- TiN(111), with a full layer of O in the places of the next N, and H on one O in three, Cl atom (bonded to Ta, and to Ti of the surface) of intact adsorbed TaCl5, coverage 1.08 per nm²: RPBE ΔSCF on r2SCAN+rVV10 geometries (remark: its lab check passed, but had no case like this; an idealized termination; a bond of the surface opens) Cl 2p3/2 binding energy (referenced to the Fermi level, calibrated to one measured line) 199.52 eV
- F/a-HfO2 at 6.7 F atoms nm⁻², Cl atom (bonded to B, and to Hf of the surface; Cl-B 1.87 Å, Cl-surface Hf 3.00 Å) of intact adsorbed BCl3, coverage 0.84 per nm²: PBEsol ΔSCF on r2SCAN+rVV10 geometries (remark: its lab check passed, but had no case like this; one small patch, and a learned potential made the glass; the surface is metastable, as it has a lower form) BE(Cl 2p3/2) relative to E_vac of the surface prior to adsorption (single-line experimental calibration) 204.81 eV
- α-cristobalite SiO2(101) slab with single (Q3) silanols at a coverage of 4.9 nm⁻², Cl atom (in ClSb; bonded to Sb; accepting an H bond from O) of the adsorbed product of the step O-SbCl2* + H → O-SbCl* + HCl (earlier: SbCl3 binds at O-H and loses Cl as HCl), coverage 0.61 per nm²: HSE06 ΔSCF on r2SCAN+rVV10 geometries (remark: its lab check passed, but had no case like this; the product may have lower forms; less sure, as electrons probably drifted into a level that the hole pulls down) BE(Cl 2p3/2) relative to E_vac of the surface prior to adsorption (single-line experimental calibration) 204.88 eV